Calculations on a neutral phosphorus vacancy defect (site 1 of 3) in ordered InP0.5Sb0.5 [P3m1] (36-atom simulation cell) with vdW-DF3-opt2 yield a calculated gap between filled and empty levels of 0.000 eV.

Calculations on a tungsten-on-aluminum substitution (site 1 of 4) in kyanite (Al2SiO5) (sublattice concentration 1/8) with RS-DDH yield a calculated gap between filled and empty levels of 4.854 eV, a net spin moment of the cell of 3 μB and a largest spin moment on one atom of 1.655 μB.

With HSE06, we obtain for a neutral Si vacancy (site 4 of 4) in SnSi7Ge8 [Amm2] (32-atom cell) a calculated gap between filled and empty levels of 0.000 eV.

With DD-r2SCANH, we obtain for a neutral uranium vacancy defect in Ba2CaUO6 [P2_1/c] (40-atom simulation cell) a calculated gap between filled and empty levels of 3.801 eV, a net spin moment of the cell of 6 μB and a largest spin moment on one atom of 0.962 μB.

Calculations on Ti substituting for Bi (3-fold site) in pilsenite (Bi4Te3) [R-3m] (1 in 16) with PBEsol yield a calculated gap between filled and empty levels of 0.000 eV.

With LDA, we obtain for a tin-on-tellurium substitution in Ga2Se2Te [I4_1md] (sublattice concentration 1/8) a calculated gap between filled and empty levels of 0.611 eV.

Calculations on Bi2Fe4SO8 [Pm] (close dopant pair) with r2SCAN (remark: not the ground state) yield a calculated gap between filled and empty levels of 0.027 eV.

With PBEsol, we obtain for Si substituting for Sb (7-fold site) in BaSbH [P1] (1 in 12) a calculated gap between filled and empty levels of 0.000 eV.

Calculations on a neutral indium antisite on the arsenic site (site 3 of 5) in In4Ga4P3As5 [P3m1] (48-atom simulation cell) with HSE03 (remark: doubtful: the moment doesn't fit the electron count, so bands are partly filled on this k-mesh) yield a calculated gap between filled and empty levels of 0.000 eV, a net spin moment of the cell of 1 μB and a largest spin moment on one atom of 0.157 μB.

With HISS, we obtain for a rhodium-on-molybdenum substitution in scheelite-type BaMoO4 [I4_1/a] (sublattice concentration 1/4) a calculated gap between filled and empty levels of 2.336 eV, a net spin moment of the cell of 1 μB and a largest spin moment on one atom of 0.439 μB.

Calculations on a chlorine-on-selenium substitution in BeAg2GeSe4 [I-4] (sublattice concentration 1/16) with PBEsol+D3(BJ) yield a calculated gap between filled and empty levels of 0.000 eV.

With HISS, we obtain for a neutral oxygen interstitial in Fr2Na3Br5 [C2/m] (30-atom simulation cell) a calculated gap between filled and empty levels of 3.403 eV, a net spin moment of the cell of 2 μB and a largest spin moment on one atom of 1.619 μB.

Calculations on Sb substituting for Te (next to 6 Pb) in Pb3SnSe2Te2 [R3m] (1 in 8) with PBEsol yield a calculated gap between filled and empty levels of 0.000 eV and a calculated widest gap near the Fermi level of 0.237 eV.

With rev-vdW-DF2, we obtain for a bismuth-on-titanium substitution in TiS2 [I4_1/amd] (sublattice concentration 1/8) a calculated gap between filled and empty levels of 0.000 eV.

Calculations on a gallium-on-germanium substitution (site 7 of 9) in ordered Sn0.25Ge0.5625Si0.1875 [P1] (sublattice concentration 1/18) with N12 yield a calculated gap between filled and empty levels of 0.000 eV.

With HSE06, we obtain for a neutral selenium vacancy defect in Pb2SnSe2Te [P-3m1] (24-atom simulation cell) a calculated gap between filled and empty levels of 0.147 eV.

Calculations on an antimony-on-iridium substitution in arsenopyrite-type IrN2 (sublattice concentration 1/16) with LDA yield a calculated gap between filled and empty levels of 0.130 eV.

Calculations on a silver-on-zinc substitution (site 6 of 6) in CdZn3S2Te2 [Cm] (sublattice concentration 1/12) with vdW-DF3-opt1 yield a calculated gap between filled and empty levels of 0.000 eV.

With r2SCAN, we obtain for KTbS2 [R-3m] a calculated gap between filled and empty levels of 1.291 eV.

Calculations on a lutetium-on-vanadium substitution in gurimite (Ba3V2O8) (sublattice concentration 1/4) with HSE06 yield a calculated gap between filled and empty levels of 2.424 eV and a net spin moment of the cell of 0.000 μB.

With AK13, we obtain for a neutral arsenic vacancy defect in Ba2Ca2As2O [I4/mmm] (35-atom simulation cell) a calculated gap between filled and empty levels of 0.000 eV.

With PBEsol, we obtain for P substituting for Se in Sr2Mn2OSe2F2 [I4/mmm] (1 in 8) a calculated gap between filled and empty levels of 0.000 eV and a calculated widest gap near the Fermi level of 0.382 eV.

With PBE0, we obtain for a copper-on-magnesium substitution in BaMg2FeH8 [P-3m1] (sublattice concentration 1/6) a calculated gap between filled and empty levels of 1.992 eV, a net spin moment of the cell of 1 μB and a largest spin moment on one atom of 0.435 μB.

With r2SCAN, we obtain for a neutral nitrogen vacancy defect (site 2 of 4) in ordered In0.5Al0.5N [Pmn2_1] (32-atom simulation cell) a calculated gap between filled and empty levels of 0.000 eV.

Calculations on an antimony-on-phosphorus substitution in In4NPAs2 [Pm] (sublattice concentration 1/4) with r2SCAN+D4 yield a calculated gap between filled and empty levels of 0.000 eV.

Calculations on a scandium-on-bismuth substitution in trirutile-type MgBi2O6 (sublattice concentration 1/8) with r2SCANh (remark: doubtful: the run may have ended in a false, metastable or unconverged electronic or spin state) yield a calculated gap between filled and empty levels of 0.000 eV.

Calculations on a magnesium-on-silver substitution in stannite Ag2CdGeSe4 [I-42m] (sublattice concentration 1/8) with rev-vdW-DF2 yield a calculated gap between filled and empty levels of 0.000 eV.

With rVV10, we obtain for Si substituting for Ga (site 2 of 4) in In4Ga4SeTe7 [Pm] (1 in 8) a calculated gap between filled and empty levels of 0.000 eV.

Calculations on Mn substituting for Si in orthorhombic MgSiN2 [Pna21] (1 in 8) with PBEsol yield a calculated gap between filled and empty levels of 0.276 eV.

With LDA, we obtain for Ca substituting for Y in Y2ScIn3Se6 [C2/m] (1 in 6) a calculated gap between filled and empty levels of 0.000 eV.

With r2SCAN, we obtain for GaAlNP [Pmn2_1] a calculated gap between filled and empty levels of 0.057 eV.

With DSH, we obtain for a boron-on-gallium substitution in hexagonal InGaO3 [P6_3/mmc] (sublattice concentration 1/6) a calculated gap between filled and empty levels of 3.684 eV.